Computed values

PBEsol predicts that rhombohedral Zr2W2C3 [R3m] has a mean density of states in a window of roughly ±0.4 eV centred on E_F of 0.383 states/eV per atom.
PBE predicts that a Cd dopant on a Zn site (Cd_Zn) in rhombohedral Mg2Cu3Zn [R-3m] (1 of 4 replaced) (remark: doubtful) has a mean density of states in a window of roughly ±0.4 eV centred on E_F of 0.392 states/eV per atom.
PBEsol predicts that a Nb dopant on a Hf site (Nb_Hf) in orthorhombic HfZr3N4 [Cmmm] (1 of 4 replaced) has a mean density of states in a window of roughly ±0.4 eV centred on E_F of 0.326 states/eV per atom.
r2SCAN gives a neutral C-on-Si antisite (site 5 of 6) in MoSi3C4 [Cm] (32-atom cell) a mean density of states in a window of roughly ±0.4 eV centred on E_F of 0.189 states/eV per atom.
PBEsol predicts that a neutral H interstitial in Co2PtNi [Pmmm] (32-atom cell) has a mean density of states in a window of roughly ±0.4 eV centred on E_F of 1.115 states/eV per atom, a spin polarization around the Fermi energy of -63.75 %, a total spin magnetic moment of the cell of 36.4 μ_B and a maximum site-projected spin moment of 1.785 μ_B.
PBE predicts that orthorhombic Ti2RuCN2 [Imm2] has a mean density of states in a window of roughly ±0.4 eV centred on E_F of 0.245 states/eV per atom.
r2SCAN predicts that a Nb dopant on a Ti site (Nb_Ti) in orthorhombic TiMo7 [Cmmm] (1 of 4 replaced) has a mean density of states in a window of roughly ±0.4 eV centred on E_F of 0.507 states/eV per atom.
PBE+D3(BJ) gives a Sb dopant on a Se site (Sb_Se) (site 3 of 3) in trigonal Pt2SSe3 [P3m1] (3.7% Sb-doped) (remark: doubtful: the average over energy may be far from the value at the Fermi level itself, and can even change the other way) a mean density of states in a window of roughly ±0.4 eV centred on E_F of 0.228 states/eV per atom.